Relaxed structures from a DFT study of N2H4 adsorbed on Ru(0001) precovered with 3.1 Me-amd per nm²

They can include metastable forms and reference structures, such as a clean host or a free molecule. Learned potentials proposed many of the starting structures, and made any amorphous part.

A slab (C20H49N12Ru100), relaxed in rev-vdW-DF2 with the first 50 atoms held:
181
Lattice="13.5531 0 0 -6.7765 11.7373 0 0 0 25" pbc="T T F"
Ru 0 1.565 6
Ru 2.711 1.565 6
Ru 5.421 1.565 6
Ru 8.132 1.565 6
Ru 10.842 1.565 6
Ru -1.355 3.912 6
Ru 1.355 3.912 6
Ru 4.066 3.912 6
Ru 6.777 3.912 6
Ru 9.487 3.912 6
Ru -2.711 6.26 6
Ru 0 6.26 6
Ru 2.711 6.26 6
Ru 5.421 6.26 6
Ru 8.132 6.26 6
Ru -4.066 8.607 6
Ru -1.355 8.607 6
Ru 1.355 8.607 6
Ru 4.066 8.607 6
Ru 6.776 8.607 6
Ru -5.421 10.955 6
Ru -2.711 10.955 6
Ru 0 10.955 6
Ru 2.711 10.955 6
Ru 5.421 10.955 6
Ru 1.355 0.782 8.138
Ru 4.066 0.782 8.138
Ru 6.777 0.782 8.138
Ru 9.487 0.782 8.138
Ru 12.198 0.782 8.138
Ru 0 3.13 8.138
Ru 2.711 3.13 8.138
Ru 5.421 3.13 8.138
Ru 8.132 3.13 8.138
Ru 10.843 3.13 8.138
Ru -1.355 5.477 8.138
Ru 1.355 5.477 8.138
Ru 4.066 5.477 8.138
Ru 6.777 5.477 8.138
Ru 9.487 5.477 8.138
Ru -2.711 7.825 8.138
Ru 0 7.825 8.138
Ru 2.711 7.825 8.138
Ru 5.421 7.825 8.138
Ru 8.132 7.825 8.138
Ru -4.066 10.172 8.138
Ru -1.355 10.172 8.138
Ru 1.355 10.172 8.138
Ru 4.066 10.172 8.138
Ru 6.777 10.172 8.138
Ru -0.001 1.559 10.297
Ru 2.695 1.566 10.267
Ru 5.431 1.569 10.266
Ru 8.133 1.571 10.276
Ru 10.843 1.569 10.272
Ru -1.354 3.904 10.275
Ru 1.345 3.921 10.261
Ru 4.072 3.913 10.278
Ru 6.777 3.911 10.274
Ru 9.476 3.917 10.268
Ru -2.712 6.267 10.283
Ru -0.001 6.26 10.269
Ru 2.716 6.256 10.286
Ru 5.409 6.254 10.279
Ru 8.127 6.256 10.265
Ru -4.058 8.616 10.29
Ru -1.359 8.607 10.278
Ru 1.352 8.602 10.263
Ru 4.063 8.607 10.272
Ru 6.77 8.605 10.26
Ru -2.707 10.937 10.274
Ru 2.712 10.946 10.261
Ru -5.427 10.958 10.28
Ru -0.008 10.955 10.275
Ru 5.411 10.963 10.276
Ru 4.109 0.812 12.294
Ru 6.783 0.776 12.308
Ru 9.468 0.769 12.308
Ru 2.72 3.115 12.297
Ru 5.4 3.104 12.318
Ru 10.789 3.124 12.303
Ru 1.324 5.482 12.306
Ru 9.476 5.497 12.3
Ru 0.022 7.803 12.307
Ru 5.422 7.843 12.294
Ru 8.128 7.833 12.293
Ru 1.377 10.179 12.3
Ru 4.032 10.175 12.31
Ru 1.392 0.737 12.369
Ru 12.152 0.817 12.418
Ru 0.024 3.099 12.396
Ru 8.113 3.141 12.436
Ru -1.369 5.454 12.384
Ru 4.042 5.464 12.402
Ru 6.798 5.482 12.385
Ru 2.713 7.807 12.415
Ru -2.708 7.853 12.417
Ru 6.754 10.149 12.383
Ru -4.118 10.208 12.366
Ru -1.326 10.153 12.405
N -4.698 11.373 14.245
H 4.035 0.496 14.343
N 12.026 1.233 14.521
N 0.168 2.8 14.472
H 2.228 3.101 14.516
N 7.786 3.271 14.528
N -1.486 5.401 14.548
N 3.81 5.496 14.498
N 7.13 5.484 14.466
N 2.781 7.585 14.508
H 6.991 7.558 14.472
N -2.707 8.126 14.526
N -1.191 9.881 14.506
N 6.865 10.196 14.472
H 4.961 3.751 14.649
H 9.234 6.817 14.639
H 0.399 11.212 14.569
H 10.317 0.024 14.682
H 8.114 1.227 14.72
H 5.131 9.046 14.68
H 2.112 9.549 14.68
H 11.136 3.667 14.791
H 10.147 4.923 14.769
H -1.626 6.386 14.823
H -0.593 5.078 14.932
C 3.169 0.256 15.003
C -5.697 10.848 15.037
C 1.324 3.374 15.113
H 1.312 4.483 15.115
C 6.776 6.711 15.149
C -0.702 2.06 15.17
C 7.478 4.405 15.168
N -2.527 4.607 15.216
C 3.212 6.501 15.158
C -1.959 9.03 15.181
C 10.869 0.768 15.28
C 7.774 2.063 15.341
C 4.382 4.422 15.305
C -3.788 7.52 15.297
C 2.173 8.642 15.302
C 5.813 9.636 15.313
C -0.346 10.793 15.262
H 5.696 6.748 15.366
H 2.869 1.2 15.486
H 10.186 1.602 15.498
H -4.521 8.281 15.622
H 1.142 8.38 15.609
H 6.75 1.836 15.692
H -0.927 11.638 15.676
H 3.622 3.799 15.805
H 5.215 10.422 15.791
H -3.196 11.312 15.766
H 1.496 3.007 16.139
H 5.053 4.809 16.087
H 7.337 6.894 16.079
H 6.213 8.979 16.105
H 0.202 10.308 16.087
H 11.137 0.304 16.247
H 8.428 2.125 16.228
H -3.445 6.96 16.188
H 2.761 8.895 16.204
C -5.626 11.024 16.535
C -0.856 2.243 16.669
C 7.54 4.416 16.683
C 3.004 6.413 16.658
C -2.003 9.035 16.698
H 1.48 0.299 16.802
H 11.68 2.598 16.89
H 2.015 6.801 16.936
H 8.57 4.212 17.022
H 3.078 5.385 17.023
H -4.9 10.323 16.982
H 6.958 10.841 17.009
H -0.169 2.996 17.068
H 6.896 3.63 17.105
H 7.222 5.367 17.118
H -1.595 8.092 17.101
H -3.039 9.104 17.06
H -1.442 9.864 17.136
H -0.707 1.306 17.224
H 3.753 7.015 17.203

A slab (C20H49N12Ru100), relaxed in rev-vdW-DF2 with the first 50 atoms held:
181
Lattice="13.5531 0 0 -6.7765 11.7373 0 0 0 25" pbc="T T F"
Ru 0 1.565 6
Ru 2.711 1.565 6
Ru 5.421 1.565 6
Ru 8.132 1.565 6
Ru 10.842 1.565 6
Ru -1.355 3.912 6
Ru 1.355 3.912 6
Ru 4.066 3.912 6
Ru 6.777 3.912 6
Ru 9.487 3.912 6
Ru -2.711 6.26 6
Ru 0 6.26 6
Ru 2.711 6.26 6
Ru 5.421 6.26 6
Ru 8.132 6.26 6
Ru -4.066 8.607 6
Ru -1.355 8.607 6
Ru 1.355 8.607 6
Ru 4.066 8.607 6
Ru 6.776 8.607 6
Ru -5.421 10.955 6
Ru -2.711 10.955 6
Ru 0 10.955 6
Ru 2.711 10.955 6
Ru 5.421 10.955 6
Ru 1.355 0.782 8.138
Ru 4.066 0.782 8.138
Ru 6.777 0.782 8.138
Ru 9.487 0.782 8.138
Ru 12.198 0.782 8.138
Ru 0 3.13 8.138
Ru 2.711 3.13 8.138
Ru 5.421 3.13 8.138
Ru 8.132 3.13 8.138
Ru 10.843 3.13 8.138
Ru -1.355 5.477 8.138
Ru 1.355 5.477 8.138
Ru 4.066 5.477 8.138
Ru 6.777 5.477 8.138
Ru 9.487 5.477 8.138
Ru -2.711 7.825 8.138
Ru 0 7.825 8.138
Ru 2.711 7.825 8.138
Ru 5.421 7.825 8.138
Ru 8.132 7.825 8.138
Ru -4.066 10.172 8.138
Ru -1.355 10.172 8.138
Ru 1.355 10.172 8.138
Ru 4.066 10.172 8.138
Ru 6.777 10.172 8.138
Ru 8.125 1.546 10.263
Ru 0.01 1.576 10.287
Ru 2.712 1.563 10.278
Ru 5.412 1.567 10.275
Ru 10.845 1.563 10.272
Ru -1.353 3.905 10.307
Ru 1.35 3.908 10.297
Ru 4.061 3.911 10.26
Ru 6.768 3.92 10.283
Ru 9.502 3.917 10.26
Ru 5.428 6.249 10.265
Ru -2.712 6.258 10.262
Ru -0.003 6.253 10.287
Ru 2.694 6.267 10.273
Ru 8.124 6.256 10.281
Ru -4.068 8.602 10.27
Ru -1.352 8.605 10.264
Ru 1.354 8.616 10.287
Ru 4.053 8.608 10.267
Ru 6.79 8.602 10.264
Ru 5.417 10.948 10.274
Ru -5.422 10.963 10.253
Ru -2.708 10.957 10.277
Ru -0.011 10.958 10.256
Ru 2.712 10.962 10.281
Ru 1.357 0.755 12.318
Ru 6.754 0.795 12.312
Ru 5.435 3.144 12.317
Ru 8.106 3.124 12.279
Ru 1.38 5.495 12.315
Ru 4.061 5.494 12.293
Ru 9.494 5.468 12.294
Ru 5.432 7.825 12.277
Ru -2.711 7.851 12.302
Ru -4.069 10.168 12.309
Ru -1.377 10.163 12.31
Ru 6.798 10.164 12.296
Ru 12.207 0.72 12.368
Ru 4.056 0.775 12.416
Ru 9.484 0.83 12.357
Ru 2.762 3.129 12.394
Ru 10.82 3.064 12.367
Ru -0.006 3.158 12.435
Ru -1.398 5.461 12.404
Ru 6.792 5.481 12.43
Ru -0.013 7.818 12.374
Ru 8.144 7.816 12.407
Ru 2.74 7.852 12.378
Ru 4.081 10.098 12.35
Ru 1.342 10.225 12.392
N 10.158 1.951 14.256
H 8.442 3.204 14.328
H 5.057 7.541 14.335
N 3.423 8.917 14.284
N 11.967 0.513 14.438
N 3.358 3.154 14.437
N 3.887 0.906 14.52
N -1.598 5.229 14.497
H 3.765 5.22 14.513
N 6.996 5.619 14.536
N 8.034 7.703 14.504
N 0 7.887 14.529
N 1.595 10.329 14.5
H 6.046 10.356 14.53
N -0.169 3.395 14.557
H -2.872 6.89 14.573
H -4.898 9.693 14.591
H 6.88 0.047 14.661
H 1.148 1.788 14.739
H 5.929 3.829 14.723
H 0.337 8.838 14.725
H -2.484 10.601 14.698
H 1.739 6.997 14.766
H -0.949 7.811 14.904
C 11.024 1.212 15.031
C 9.167 2.713 15.013
H 2.129 4.752 15.017
C 4.416 8.129 15.028
C 3.693 2.068 15.149
C 3.186 4.444 15.07
H 0.468 6.052 15.056
C 2.57 9.64 15.075
C -0.934 4.288 15.19
C -2.501 6.096 15.247
C 7.558 6.653 15.18
C 5.996 11.276 15.151
N 0.85 6.977 15.302
C -5.011 8.832 15.272
C 0.737 11.172 15.326
H -6.519 11.618 15.282
C 0.582 2.466 15.394
C 6.421 4.57 15.371
C -2.718 11.458 15.35
H 9.624 3.542 15.585
H 10.152 5.561 15.607
H 5.09 8.748 15.643
H 8.563 2.09 15.694
H 3.937 7.373 15.679
H -4.015 8.634 15.716
H -3.642 11.212 15.909
H 8.088 0.121 15.97
H -0.075 1.855 16.03
H 7.179 4.03 15.969
H 0.063 10.579 15.973
H 1.296 2.985 16.055
H 3.526 4.503 16.115
H 5.67 4.969 16.076
H -2.024 6.567 16.13
H 7.853 9.143 16.082
H 5.581 10.988 16.132
H -1.9 11.564 16.083
C 10.854 1.226 16.533
C 2.717 9.57 16.576
C 3.855 2.097 16.655
C -1.017 4.322 16.706
C 7.641 6.627 16.694
H 9.972 0.643 16.843
H 4.903 1.891 16.933
H 10.7 2.249 16.895
H 2.499 8.544 16.915
H 3.741 9.812 16.899
H -2.057 4.433 17.044
H 11.727 0.818 17.051
H 3.242 1.31 17.117
H 3.566 3.046 17.111
H -0.462 5.194 17.094
H 7.837 5.612 17.063
H 8.435 7.279 17.071
H 2.026 10.24 17.094
H -0.602 3.427 17.174
H 6.691 6.956 17.151

A slab (C20H49N12Ru100), relaxed in rev-vdW-DF2 with the first 50 atoms held:
181
Lattice="13.5531 0 0 -6.7765 11.7373 0 0 0 25" pbc="T T F"
Ru 0 1.565 6
Ru 2.711 1.565 6
Ru 5.421 1.565 6
Ru 8.132 1.565 6
Ru 10.842 1.565 6
Ru -1.355 3.912 6
Ru 1.355 3.912 6
Ru 4.066 3.912 6
Ru 6.777 3.912 6
Ru 9.487 3.912 6
Ru -2.711 6.26 6
Ru 0 6.26 6
Ru 2.711 6.26 6
Ru 5.421 6.26 6
Ru 8.132 6.26 6
Ru -4.066 8.607 6
Ru -1.355 8.607 6
Ru 1.355 8.607 6
Ru 4.066 8.607 6
Ru 6.776 8.607 6
Ru -5.421 10.955 6
Ru -2.711 10.955 6
Ru 0 10.955 6
Ru 2.711 10.955 6
Ru 5.421 10.955 6
Ru 1.355 0.782 8.138
Ru 4.066 0.782 8.138
Ru 6.777 0.782 8.138
Ru 9.487 0.782 8.138
Ru 12.198 0.782 8.138
Ru 0 3.13 8.138
Ru 2.711 3.13 8.138
Ru 5.421 3.13 8.138
Ru 8.132 3.13 8.138
Ru 10.843 3.13 8.138
Ru -1.355 5.477 8.138
Ru 1.355 5.477 8.138
Ru 4.066 5.477 8.138
Ru 6.777 5.477 8.138
Ru 9.487 5.477 8.138
Ru -2.711 7.825 8.138
Ru 0 7.825 8.138
Ru 2.711 7.825 8.138
Ru 5.421 7.825 8.138
Ru 8.132 7.825 8.138
Ru -4.066 10.172 8.138
Ru -1.355 10.172 8.138
Ru 1.355 10.172 8.138
Ru 4.066 10.172 8.138
Ru 6.777 10.172 8.138
Ru 5.421 6.264 10.248
Ru -0.002 1.573 10.279
Ru 2.722 1.57 10.256
Ru 5.423 1.569 10.277
Ru 8.125 1.567 10.266
Ru 10.845 1.563 10.264
Ru -1.345 3.907 10.279
Ru 1.348 3.925 10.282
Ru 4.071 3.913 10.275
Ru 6.771 3.902 10.279
Ru 9.482 3.909 10.258
Ru 8.124 6.247 10.254
Ru -2.717 6.265 10.26
Ru 0.002 6.265 10.285
Ru 2.703 6.269 10.28
Ru -4.067 8.61 10.268
Ru -1.351 8.607 10.291
Ru 1.345 8.6 10.312
Ru 4.056 8.605 10.281
Ru 6.776 8.62 10.27
Ru -5.423 10.945 10.265
Ru -2.71 10.949 10.291
Ru -0.003 10.945 10.293
Ru 2.708 10.949 10.263
Ru 5.428 10.958 10.294
Ru 1.398 0.802 12.286
Ru 4.055 0.794 12.313
Ru 6.77 0.768 12.314
Ru 9.487 0.792 12.288
Ru 2.728 3.146 12.311
Ru 10.795 3.122 12.292
Ru 1.394 5.481 12.325
Ru 4.062 5.483 12.316
Ru 6.748 5.494 12.298
Ru 9.472 5.473 12.275
Ru -2.745 7.794 12.301
Ru 5.429 7.819 12.304
Ru 4.11 10.176 12.307
Ru 12.193 0.819 12.387
Ru 0.028 3.114 12.41
Ru 5.428 3.131 12.421
Ru 8.129 3.125 12.416
Ru -1.397 5.459 12.364
Ru -0.043 7.822 12.436
Ru 8.115 7.778 12.388
Ru 2.743 7.852 12.422
Ru -4.122 10.17 12.369
Ru -1.371 10.162 12.399
Ru 1.404 10.198 12.39
Ru 6.811 10.169 12.382
N -5.419 10.163 14.268
H 1.43 0.56 14.353
N 12.125 1.11 14.48
N 0.081 2.87 14.522
N 5.639 3.098 14.511
N 7.964 3.132 14.517
N -1.695 5.214 14.502
N 7.988 7.857 14.486
N 2.996 8.312 14.478
N -1.461 9.968 14.49
N 1.699 10.246 14.472
H 3.886 11.374 14.51
H -2.712 11.643 14.53
H 7.127 0.104 14.582
H 3.612 2.659 14.649
H -2.063 4.266 14.639
H 7.756 5.785 14.633
N -0.24 7.986 14.551
H 10.005 2.748 14.677
H 1.665 4.225 14.693
H -3.463 6.064 14.7
H 4.058 6.517 14.669
H 0.951 6.292 14.77
H -0.793 5.226 14.983
H -2.227 7.051 14.975
C -5.459 11.416 15.023
C 7.992 9.042 15.057
C 2.487 9.381 15.116
C 11.335 0.144 15.219
C -0.7 1.991 15.168
C 6.798 3.182 15.173
N -2.578 6.115 15.241
C -0.869 8.991 15.181
C -2.177 10.989 15.242
C 1.148 11.384 15.195
C 4.413 3.055 15.294
C 9.181 3.106 15.32
C 1.045 3.591 15.347
C 7.699 6.67 15.289
C 3.834 7.413 15.268
H 8.675 0.433 15.376
C 0.454 7.036 15.41
H 4.803 7.877 15.537
H 4.095 4.06 15.634
H -6.411 11.538 15.554
H 9.453 4.101 15.721
H 6.681 6.701 15.716
H 5.19 11.099 15.685
H -4.636 11.508 15.75
H -1.504 11.636 15.837
H 1.725 2.903 15.882
H -2.929 10.549 15.918
H 10.709 0.601 16.005
H 1.243 7.504 16.014
H 0.575 4.235 16.117
H -0.222 6.537 16.131
H 8.426 6.529 16.109
H 4.49 2.388 16.174
H 9.112 2.408 16.174
H 3.339 7.08 16.202
H 0.693 11.102 16.162
C 7.796 9.202 16.545
C 2.845 9.59 16.576
C -0.712 2.016 16.684
C 6.786 3.361 16.679
C -0.936 8.966 16.697
H 3.93 9.485 16.72
H 6.842 9.713 16.757
H 2.549 10.578 16.939
H 5.908 3.935 16.998
H 7.678 3.896 17.024
H -1.576 8.133 17.038
H -4.962 9.819 16.99
H 12.154 1.286 17.118
H 0.293 1.806 17.084
H -0.996 3.014 17.056
H 7.784 8.239 17.062
H 0.058 8.799 17.133
H -1.332 9.892 17.118
H 6.756 2.391 17.206
H 2.373 8.835 17.226

A slab (C20H49N12Ru100), relaxed in rev-vdW-DF2 with the first 50 atoms held:
181
Lattice="13.5531 0 0 -6.7765 11.7373 0 0 0 25" pbc="T T F"
Ru 0 1.565 6
Ru 2.711 1.565 6
Ru 5.421 1.565 6
Ru 8.132 1.565 6
Ru 10.842 1.565 6
Ru -1.355 3.912 6
Ru 1.355 3.912 6
Ru 4.066 3.912 6
Ru 6.777 3.912 6
Ru 9.487 3.912 6
Ru -2.711 6.26 6
Ru 0 6.26 6
Ru 2.711 6.26 6
Ru 5.421 6.26 6
Ru 8.132 6.26 6
Ru -4.066 8.607 6
Ru -1.355 8.607 6
Ru 1.355 8.607 6
Ru 4.066 8.607 6
Ru 6.776 8.607 6
Ru -5.421 10.955 6
Ru -2.711 10.955 6
Ru 0 10.955 6
Ru 2.711 10.955 6
Ru 5.421 10.955 6
Ru 1.355 0.782 8.138
Ru 4.066 0.782 8.138
Ru 6.777 0.782 8.138
Ru 9.487 0.782 8.138
Ru 12.198 0.782 8.138
Ru 0 3.13 8.138
Ru 2.711 3.13 8.138
Ru 5.421 3.13 8.138
Ru 8.132 3.13 8.138
Ru 10.843 3.13 8.138
Ru -1.355 5.477 8.138
Ru 1.355 5.477 8.138
Ru 4.066 5.477 8.138
Ru 6.777 5.477 8.138
Ru 9.487 5.477 8.138
Ru -2.711 7.825 8.138
Ru 0 7.825 8.138
Ru 2.711 7.825 8.138
Ru 5.421 7.825 8.138
Ru 8.132 7.825 8.138
Ru -4.066 10.172 8.138
Ru -1.355 10.172 8.138
Ru 1.355 10.172 8.138
Ru 4.066 10.172 8.138
Ru 6.777 10.172 8.138
Ru -0.001 1.559 10.296
Ru 2.695 1.566 10.266
Ru 5.431 1.569 10.266
Ru 8.133 1.571 10.276
Ru 10.844 1.569 10.273
Ru -1.353 3.904 10.275
Ru 1.345 3.921 10.26
Ru 4.072 3.914 10.278
Ru 6.777 3.911 10.274
Ru 9.477 3.917 10.268
Ru -2.711 6.267 10.284
Ru 0 6.26 10.269
Ru 2.716 6.256 10.286
Ru 5.409 6.254 10.279
Ru 8.128 6.256 10.265
Ru -4.057 8.615 10.29
Ru -1.359 8.607 10.279
Ru 1.352 8.602 10.263
Ru 4.063 8.607 10.272
Ru 6.77 8.605 10.261
Ru -2.706 10.937 10.273
Ru 2.712 10.946 10.261
Ru -5.427 10.958 10.28
Ru -0.007 10.956 10.274
Ru 5.412 10.963 10.276
Ru 4.11 0.812 12.293
Ru 6.784 0.776 12.308
Ru 9.469 0.769 12.308
Ru 2.72 3.116 12.296
Ru 5.401 3.104 12.317
Ru 10.79 3.124 12.302
Ru 1.324 5.483 12.306
Ru 9.477 5.497 12.299
Ru 0.022 7.803 12.307
Ru 5.423 7.844 12.295
Ru 8.128 7.834 12.293
Ru 1.377 10.18 12.299
Ru 4.033 10.175 12.31
Ru 1.392 0.736 12.368
Ru 12.153 0.817 12.418
Ru 0.025 3.099 12.395
Ru 8.114 3.14 12.434
Ru -1.368 5.453 12.386
Ru 4.042 5.465 12.403
Ru 6.799 5.481 12.385
Ru 2.714 7.808 12.414
Ru -2.705 7.853 12.42
Ru 6.755 10.149 12.385
Ru -4.115 10.209 12.365
Ru -1.325 10.153 12.404
N -4.693 11.375 14.241
H 4.029 0.534 14.332
N 12.036 1.228 14.52
N 0.176 2.797 14.469
H 2.238 3.099 14.509
N 7.788 3.265 14.525
N 3.808 5.5 14.5
N 7.13 5.477 14.466
H 6.987 7.55 14.472
N 2.784 7.591 14.507
N -2.705 8.123 14.536
N -1.188 9.877 14.501
N 6.874 10.195 14.476
N -1.486 5.388 14.55
H 9.199 6.865 14.602
H 0.42 11.189 14.6
H 10.339 0.004 14.689
H 8.128 1.222 14.715
H 4.947 3.747 14.65
H 5.125 9.067 14.683
H 2.116 9.557 14.676
H 11.132 3.654 14.79
H 10.145 4.911 14.761
H -1.62 6.372 14.834
H -0.595 5.058 14.932
C 3.173 0.263 14.995
C -5.677 10.832 15.038
C 1.334 3.371 15.107
H 1.322 4.48 15.11
C -0.689 2.053 15.169
C 7.479 4.398 15.167
N -2.531 4.595 15.213
C 3.214 6.507 15.158
C 6.775 6.703 15.15
C -1.949 9.024 15.184
C 10.887 0.753 15.285
C 7.787 2.057 15.339
C 4.378 4.425 15.307
C -3.795 7.513 15.293
C 2.177 8.651 15.299
C 5.826 9.63 15.321
C -0.352 10.785 15.271
H 5.696 6.739 15.371
H 2.862 1.194 15.498
H 10.199 1.58 15.507
H 1.146 8.39 15.606
H 6.767 1.824 15.697
H -4.497 8.274 15.675
H -3.172 11.313 15.739
H -0.937 11.642 15.655
H 3.616 3.811 15.817
H 5.251 10.414 15.83
H 1.509 3.003 16.133
H 5.057 4.81 16.083
H -3.461 6.881 16.138
H 7.34 6.886 16.078
H 6.228 8.948 16.089
H 0.154 10.305 16.125
H 8.447 2.123 16.222
H 2.765 8.904 16.202
H 11.164 0.291 16.25
C -5.569 10.963 16.539
C -0.829 2.224 16.67
C 7.539 4.407 16.682
C 3.012 6.427 16.66
C -1.912 9.051 16.701
H 1.506 0.242 16.829
H 11.702 2.559 16.905
H 2.018 6.805 16.938
H -4.8 10.279 16.938
H 8.57 4.213 17.022
H 3.1 5.403 17.033
H 7.04 10.729 17.037
H -0.151 2.986 17.067
H 6.902 3.615 17.103
H 7.212 5.355 17.117
H -0.963 8.617 17.061
H -1.956 10.077 17.093
H -0.658 1.284 17.216
H 3.754 7.043 17.198
H -2.727 8.479 17.152
